First-principles data

U2Pt2In(100) (space group P4/mbm, tetragonal), 3.8 Å thick layer
functional: HSE
remark: not the ground state
D(E) averaged from about 0.2 eV below to about 0.2 eV above E_F: 0.644 states/eV per atom
spin polarization near the Fermi level: -4.36 %
maximum local spin moment: 2.261 μB

TaRh, slab cut parallel to the (001) plane, film thickness ca. 11 Å, {0001} surface in the underlying hexagonal setting, Co substitution at the outermost Rh positions
functional: r²SCAN
remark: doubtful: this method may have relaxed the cell to another structure than the given one
D(E) averaged from about 0.2 eV below to about 0.2 eV above E_F: 0.884 states/eV per atom

CoPt3(110) (space group P4/mmm, tetragonal), 5.8 Å thick layer
functional: GGA-PBEsol
D(E) averaged from about 0.2 eV below to about 0.2 eV above E_F: 1.387 states/eV per atom
spin polarization near the Fermi level: -25.84 %
maximum local spin moment: 2.032 μB

Au2Zn2Al (space group Cmc2_1, orthorhombic)
functional: GGA-PBEsol
D(E) averaged from about 0.2 eV below to about 0.2 eV above E_F: 0.211 states/eV per atom

CoNiAs(110) (space group F-43m, cubic), 3.8 Å thick layer
functional: vdW-DF3-opt1
D(E) averaged from about 0.2 eV below to about 0.2 eV above E_F: 1.004 states/eV per atom

Rb2TcCl2I4 (space group C2/m, monoclinic)
functional: DFT-LDA
D(E) averaged from about 0.2 eV below to about 0.2 eV above E_F: 1.367 states/eV per atom

Zr2RhAu6(010) (space group C2/m, monoclinic), 5.8 Å thick layer
functional: r2SCAN+SOC
D(E) averaged from about 0.2 eV below to about 0.2 eV above E_F: 0.516 states/eV per atom

NbCo4Al5(110) (space group P4/mmm, tetragonal), 4.0 Å thick layer
functional: MS1
remark: doubtful
D(E) averaged from about 0.2 eV below to about 0.2 eV above E_F: 0.792 states/eV per atom

CaLa2Ni2 (space group Cmmm)
functional: DFT-LDA
D(E) averaged from about 0.2 eV below to about 0.2 eV above E_F: 0.939 states/eV per atom

ScCu2Al (space group Fm-3m), (110) surface, 8.7 Å film
functional: GGA-PBEsol
D(E) averaged from about 0.2 eV below to about 0.2 eV above E_F: 0.565 states/eV per atom

HfIrGe(11-20) (space group P6_3mc, hexagonal), 10.6 Å thick layer
functional: r²SCAN
remark: doubtful: the cells may differ in a second way, such as a distortion that only some of them made, so their differences needn't come from the stated change
D(E) averaged from about 0.2 eV below to about 0.2 eV above E_F: 0.269 states/eV per atom

Mg2Y2Cu(110) (space group Ibam, orthorhombic), 11.5 Å thick layer
functional: GGA-PBEsol
D(E) averaged from about 0.2 eV below to about 0.2 eV above E_F: 1.129 states/eV per atom

Sc3RhAl3Si2 (space group P-62m, hexagonal)
functional: GGA-PBEsol
D(E) averaged from about 0.2 eV below to about 0.2 eV above E_F: 0.348 states/eV per atom
polycrystalline shear modulus in the Voigt-Reuss-Hill approximation: 85.90 GPa
Hill Young's modulus E_H: 207.5 GPa
elastic modulus C11: 216.2 GPa
elastic modulus C12: 59.73 GPa
elastic modulus C13: 75.43 GPa

InAlAsSb (space group Pmmn, orthorhombic)
functional: HSE
D(E) averaged from about 0.2 eV below to about 0.2 eV above E_F: 0.334 states/eV per atom

Ca2Cu4SiGe(10-10) (space group P-3m1, trigonal), 3.5 Å thick layer
functional: r²SCAN
D(E) averaged from about 0.2 eV below to about 0.2 eV above E_F: 0.392 states/eV per atom

HfNi6Ge6(10-11) (space group P6/mmm, hexagonal), 3.8 Å thick layer
functional: GGA-PBEsol
D(E) averaged from about 0.2 eV below to about 0.2 eV above E_F: 1.088 states/eV per atom

Sr2MgNiIn6(10-10) (space group P-3m1, trigonal), 12.0 Å thick layer
functional: BEEF-vdW
remark: doubtful
D(E) averaged from about 0.2 eV below to about 0.2 eV above E_F: 0.596 states/eV per atom

La3Ni4Ga2(010) (space group C2/m, monoclinic), 6.3 Å thick layer
functional: HSE
D(E) averaged from about 0.2 eV below to about 0.2 eV above E_F: 0.562 states/eV per atom

Ag2CuAl2 (space group Imm2, orthorhombic)
functional: r2SCAN+SOC
D(E) averaged from about 0.2 eV below to about 0.2 eV above E_F: 0.285 states/eV per atom

Pd2AuCu2, slab cut parallel to the (001) plane, ~9 Å slab cut parallel to {110} of the tetragonal parent structure, with Zn occupying the outermost Pd sites
functional: HSE
D(E) averaged from about 0.2 eV below to about 0.2 eV above E_F: 0.290 states/eV per atom

CoCu2Al2 (space group I4mm, tetragonal)
functional: HSE
D(E) averaged from about 0.2 eV below to about 0.2 eV above E_F: 0.270 states/eV per atom
spin polarization near the Fermi level: -29.51 %
maximum local spin moment: 1.630 μB

Hf4VN4(100) (space group I4/m, tetragonal), 10.3 Å thick layer
functional: GGA-PBEsol
D(E) averaged from about 0.2 eV below to about 0.2 eV above E_F: 0.538 states/eV per atom

LaRu(11-20) (space group P6_3/mmc, hexagonal), 7.3 Å thick layer
functional: HISS
D(E) averaged from about 0.2 eV below to about 0.2 eV above E_F: 0.514 states/eV per atom

Pt5Ag(010) (space group Cmmm, orthorhombic), 11.8 Å thick layer
functional: vdW-DF-C09
D(E) averaged from about 0.2 eV below to about 0.2 eV above E_F: 1.246 states/eV per atom

Nb2Te3 (space group C2/m, monoclinic)
functional: DFT-LDA
D(E) averaged from about 0.2 eV below to about 0.2 eV above E_F: 0.638 states/eV per atom

Ni3C (space group P6322), (11-20) surface, 4.5 Å film
functional: r2SCAN+rVV10
D(E) averaged from about 0.2 eV below to about 0.2 eV above E_F: 0.766 states/eV per atom

Pd3Cu (space group P6_3/mmc, hexagonal)
functional: PBEsol+SOC
D(E) averaged from about 0.2 eV below to about 0.2 eV above E_F: 1.143 states/eV per atom

Rh3PtAl4(110) (space group P4/mmm, tetragonal), 6.2 Å thick layer
functional: GGA-PBEsol
D(E) averaged from about 0.2 eV below to about 0.2 eV above E_F: 0.545 states/eV per atom

NiAu8 (space group I4/mmm)
functional: GGA-PBEsol
D(E) averaged from about 0.2 eV below to about 0.2 eV above E_F: 0.384 states/eV per atom

Au4Cu5Zn (space group C2/m, monoclinic)
functional: GAM
D(E) averaged from about 0.2 eV below to about 0.2 eV above E_F: 0.270 states/eV per atom

BaAg2Bi2 (space group P4/nmm, tetragonal)
functional: r²SCAN
D(E) averaged from about 0.2 eV below to about 0.2 eV above E_F: 0.315 states/eV per atom

Co2PtNi (space group I4/mmm, tetragonal)
functional: WC
D(E) averaged from about 0.2 eV below to about 0.2 eV above E_F: 1.107 states/eV per atom
mean Fermi speed: 3.073 10⁵ m/s
spin polarization near the Fermi level: -69.96 %
maximum local spin moment: 1.783 μB